With transition-state theory on r2SCAN+rVV10, we obtain for the reaction [C5HF6O2]* + HfCl4 → Cl* + [C5HF6O2]HfCl3* at a full inhibitor layer of hexafluoroacetylacetone (enol) (bound by Hhfac + OH* → C5HO2F6* + H2O; 2.5 per nm²), less one molecule per cell, on a-HfO₂ slab with 6.7 surface OH per nm² (1.19 nm² surface unit cell, gas-phase pressure of 10 Pa) (remark: not checked against measurements; a lower path may exist; from a constrained structure, not a true saddle; one patch of a glass that a learned potential made; the reference layer relaxed to a lower form; the top may be a constrained point on the way into the layer; the top of the way in, as none of the reaction's own was located; with estimated vibrations) a log10 of the prefactor of the reaction from the adsorbed state in s⁻¹ (250 °C) of 13.1 and a log10 of the rate constant of the reaction from the adsorbed state in s⁻¹ (250 °C) of 3.0.
Calculations on the reaction [C6H5N]H* + Rh(acac)3 → [C6H5N]Rh(acac)2* + Hacac (Rh(acac)3 = tris(acetylacetonato)rhodium) at a full inhibitor layer of aniline (bound by aniline → C6H6N* + ½ H2; 1.9 per nm²) on clean ruthenium (0001) surface (1.57 nm² surface unit cell, gas-phase pressure of 10 Pa) with transition-state theory on optB88-vdW//r2SCAN+rVV10 (remark: not checked against measurements; the top may be a constrained point on the way into the layer; with estimated vibrations) yield a log10 of the net rate per site in s⁻¹, ignoring competing reactions (150 °C) of -6.6, a log10 of the net rate per site in s⁻¹, ignoring competing reactions (250 °C) of -6.5 and a log10 of the net rate per site in s⁻¹, ignoring competing reactions (350 °C) of -6.3.
Calculations on the reaction Mo(NtBu)2(NMe2)* + H2 → MoH(NtBu)2* + HNMe2 (with further changes of bonds) on OH-terminated a-TiO₂ (4.1 groups/nm²) following O–H* + Mo[NC(CH3)3]2[N(CH3)2]2(g) → O–Mo[NC(CH3)3]2[N(CH3)2]* + HN(CH3)2(g) (1.46 nm² surface unit cell, gas-phase pressure of 10 Pa) with transition-state theory on r2SCAN+rVV10 (remark: not checked against measurements; one patch of a glass that a learned potential made; other bonds change too; the precursor's own reaction is doubtful) yield a log10 of the rate constant of desorption of the gaseous product in s⁻¹ (250 °C) of 8.0 and a log10 of the reaction probability per collision (250 °C) of -6.6.
Calculations on WF6 adsorbed on a full inhibitor layer of acetylacetone (enol) (bound by Hacac → C5H7O2* + ½ H2; 2.7 per nm²) on clean tungsten (110) surface (slab cell with a surface area of 1.48 nm²) with transition-state theory on rev-vdW-DF2//r2SCAN+rVV10 (remark: not checked against measurements; the adsorbed precursor is ionized, so this holds only at about one per cell; with estimated vibrations) yield a Arrhenius activation energy of molecular desorption (400 °C) of 0.51 eV, a log10 of the rate constant of molecular desorption in s⁻¹ (250 °C) of 10.6, a log10 of the rate constant of molecular desorption in s⁻¹ (400 °C) of 11.7 and a log10 of the rate constant of molecular desorption in s⁻¹ (550 °C) of 12.4.
Calculations on the reaction HfCl4 → HfCl3* + Cl* at a full inhibitor layer of octylphosphonic acid (bound by OctPO3H2 → PC8H18O3* + ½ H2; 5.4 per nm²), less one molecule per cell, on clean copper (111) surface (1.48 nm² surface unit cell, gas-phase pressure of 10 Pa) with transition-state theory on r2SCAN+rVV10 (remark: not checked against measurements; from a constrained structure, not a true saddle; the inhibitors move aside, over an unknown barrier; the reference layer relaxed to a lower form; the top may be a constrained point on the way into the layer; with estimated vibrations) yield a log10 of the prefactor of the reaction from the adsorbed state in s⁻¹ (250 °C) of 13.1 and a log10 of the rate constant of the reaction from the adsorbed state in s⁻¹ (250 °C) of -0.1.
Calculations on the reaction [C4H9S]* + HfCl4 → Cl* + [C4H9S]HfCl3 at a full inhibitor layer of butanethiol (bound by BuSH + NH2* → C4H9S* + NH3; 3.4 per nm²), less one molecule per cell, on (NH₂ + H)/Si(100)-(2×1) (1 NH₂ and 1 H per dimer, all NH₂ on the same side of the row) (1.18 nm² surface unit cell, gas-phase pressure of 10 Pa) with transition-state theory on optB88-vdW//r2SCAN+rVV10 (remark: not checked against measurements; the separated products may be too high; with estimated vibrations) yield a Arrhenius activation energy of desorption of the gaseous product (250 °C) of 1.56 eV and a log10 of the rate constant of desorption of the gaseous product in s⁻¹ (250 °C) of 5.6.
With r2SCAN+rVV10, we obtain for an inhibitor layer of tris(dimethylamino)(methyl)silane (bound by SiMe(NMe2)3 → SiC7H20N3* + ½ H2) on bare TiN(100) (1.78 nm² cell) (remark: this method missed its lab check on layers' densities and losses; its electronic state is in doubt; this layer may not form) a reaction energy per added molecule (from 0 to 0.6 per nm²) of -0.92 eV.
With transition-state theory on rev-vdW-DF2//r2SCAN+rVV10, we obtain for the reaction O-H* + HfCl4 → O-HfCl3* + HCl at a full inhibitor layer of octylphosphonic acid (bound by OctPO3H2 + OH* → PC8H18O3* + H2O; 4.1 per nm²), less one molecule per cell, on amorphous SiO2 with 4.1 OH per nm² (1.45 nm² cell, gas at 10 Pa) (remark: not checked against measurements; from a constrained structure, not a true saddle; one patch of a glass that a learned potential made; the reference layer relaxed to a lower form; the slab has a lower form; the top may be a constrained point on the way into the layer; with estimated vibrations) a log10 of the net rate per site in s⁻¹, ignoring competing reactions (150 °C) of 0.0, a log10 of the net rate per site in s⁻¹, ignoring competing reactions (250 °C) of -0.1 and a log10 of the net rate per site in s⁻¹, ignoring competing reactions (350 °C) of -0.1.